Task: estimate the PBEsol on r²SCAN geometries result for rhenium in an interstitial position in hexagonal VN in P-6m2 (remark: not checked against measurements; it pushes an atom of V off its site).
Answer: solution energy of Re relative to bulk Re 11.61 eV

Q: What does ωB97X-D3(BJ) give for the gas-phase insertion WH2Cp2 + SiF2 → WH(SiHF2)Cp2?
A: The distance in the product between the formerly bonded W and H atoms is 3.41 Å, the W-H Mayer BO (cleaved bond, product) is 0.00, the distance between the newly bonded W and Si atoms in the product is 2.45 Å, the Mayer bond order between the newly bonded W and Si atoms in the product is 0.99, the distance between the newly bonded Si and H atoms in the product is 1.49 Å and the Mayer bond order between the newly bonded Si and H atoms in the product is 0.92.

Q: What does PBE0-D3(BJ) on r²SCAN+rVV10 geometries give for the reaction Mg-O + NH3 → Mg-NH2 + H-O of one molecule with one Mg-O bond in amorphous MgSiO3 (at one 1.96 Å bond picked as typical, with the attacked Mg bonded to 4 O, and the leaving O to 1 Si and 3 Mg at angles of 90°, 95° and 156° to the bond) (remark: a learned potential made the glass; the attacked bond doesn't fully break)?
A: The calculated E<sub>g</sub>(Γ) at the transition state is 5.68 eV and the calculated product-state energy gap of the cell at the Gamma point is 5.50 eV.

Task: estimate the DFT-r2SCAN result for S-substituted InSb (F-43m, 6.25% S occupancy on the Sb site, 9.0×10²⁰ cm⁻³) (neutral dopants in a periodic supercell, undoped r2SCAN+rVV10 lattice parameters) (remark: not checked against measurements; rough, as the carriers share unlike valleys).
Answer: mean normal strain (ε<sub>xx</sub> + ε<sub>yy</sub> + ε<sub>zz</sub>)/3 on freeing the cell -0.252 %, relative change in lattice parameter per unit dopant concentration -2.79 Å^3 and calculated lattice-strain contribution to the doping-induced band gap change 0.046 eV

Task: estimate the binary-encounter-Bethe (BEB) theory on G0W0 levels//ωB97X-D3(BJ) result for gaseous Zn(SiMe3)2 (name: bis(trimethylsilyl)zinc) (remark: this method missed its lab check).
Answer: total electron-impact ionization cross section at the peak 30.8 Å²

Task: estimate the optB88-vdW//rev-vdW-DF2 result for CF<sub>2</sub>CCHC(CF<sub>2</sub>)OH adsorbed on Al/Cu-terminated θ-CuAl<sub>2</sub>(101) (remark: the same calculation in rev-vdW-DF2 missed its lab check).
Answer: adsorption energy E<sub>ads</sub> (negative = bound) -2.44 eV and E<sub>form</sub> using H<sub>2</sub>O, CH<sub>4</sub>, HF and H<sub>2</sub> gases as references 8.71 eV

Q: What does DFT-r2SCAN give for a fluorine substitutional on carbon next to a vanadium substitutional on silicon in 4H-SiC (lowest-energy configuration for each charge state) (remark: not checked against measurements)?
A: The relaxation volume at charge +2, Fermi level at the top of the valence band is 8.2 Å^3, the relaxation volume (charge state +2, electron reservoir at the CBM) is 8.9 Å^3, the dΔE_f/dε for (001) in-plane biaxial strain (positive in tension), q = +2, ε<sub>F</sub> = 0 at the VBM is -297 meV/%, the dE_f/dε for uniaxial stress ∥ [100] (ε > 0 in tension, q = +2, E<sub>F</sub> = E<sub>VBM</sub>, min. over orientations) is -121 meV/% and the max. dE_f/dε over orientations (uniaxial stress ∥ [100], tensile ε > 0, q = +2, E<sub>F</sub> = E<sub>VBM</sub>) is -118 meV/%.

Q: What does PBEsol on r²SCAN geometries give for In on Ru's site in amorphous Ru80P20 (mean over sites) (remark: not checked against measurements; a learned potential made the glass)?
A: The formation energy of the substitutional atom, bulk In and Ru references is 0.34 eV.

Q: What does transition-state theory on ωB97M-V//r²SCAN+rVV10 give for the reaction O-Al(OiPr)2* + H2O → O-Al(OH)(OiPr)* + iPrOH (co-reactant's ligand exchange; following O-H* + Al(OiPr)3 → O-Al(OiPr)2* + iPrOH; the grafted Al is bonded to one O and two OH of the surface) on hydroxylated α-Al<sub>2</sub>O<sub>3</sub> substrate, (0001) face, bridging OH site density 15.3 nm⁻² (A = 1.37 nm² per surface cell) (remark: r2SCAN+rVV10 missed its lab check on barriers; the products lie above the transition state)?
A: The log₁₀ of the rate of crossing the barrier from the gas, per free site, in s⁻¹, at p = 1 Torr and T = 100 °C is 5.0, the log₁₀ of the rate of crossing the barrier from the gas, per free site, in s⁻¹, at p = 1 Torr and T = 200 °C is 4.3, the log₁₀ of the rate of crossing the barrier from the gas, per free site, in s⁻¹, at p = 1 Torr and T = 300 °C is 3.8, the log₁₀ of the rate of crossing the barrier from the gas, per free site, in s⁻¹, at p = 1 Torr and T = 400 °C is 3.5, the log10 k<sub>ads</sub>→TS (k in s⁻¹) at 100 °C is 7.8 and the log10 k<sub>ads</sub>→TS (k in s⁻¹) at 200 °C is 8.8.

Q: What does DFT-r2SCAN give for a Si vacancy with added 4 H near the interface of Si<sub>3</sub>N<sub>4</sub> on Si(001) (Si side of interface 1, d = 1.2 Å) (remark: one site in one model; the defect moves or rebonds away from this site; includes a wider rearrangement of the stack; not checked against measurements)?
A: The binding energy of 4 H relative to free atoms (positive = bound), in charge state +1 before and after is 12.42 eV.

Q: What does DFT-HSE06 give for Zr on Ga's site next to interstitial O in beta-Ga2O3 in C2/m (charge 0, spin 1/2, on the Ga site with 6 O at a mean 2.00 Å, about C1 symmetry, nucleus: Zr with 7 O at 2.05 to 2.24 Å, part of the defect, 2.08 Å from the atom with the most spin) (remark: this charge is never the stable one)?
A: The e²qQ/h (⁹¹Zr) is -33.1 MHz, the EFG asymmetry (V<sub>xx</sub> − V<sub>yy</sub>)/V<sub>zz</sub> is 0.77, the Voronoi atomic spin population ρ is -0.015 electrons, the N<sub>s</sub>↑ − N<sub>s</sub>↓ in the atom's PAW sphere is -0.003 electrons, the site-projected net spin of p character (PAW sphere) is -0.001 electrons and the d-orbital spin population in the atom's PAW sphere is -0.012 electrons.

Q: What does r²SCAN+rVV10 give for the reaction Zr(N2H4)2* + 4 F* → Zr vacancy + ZrF4(N2H4)2(g) at a top Zr atom (originally bonded to 6 F) on β-ZrF4(100) (1.54 nm² cell) (remark: not checked against measurements; a state may be metastable)?
A: The desorption energy (E<sub>des</sub>) of the etch product is 4.37 eV.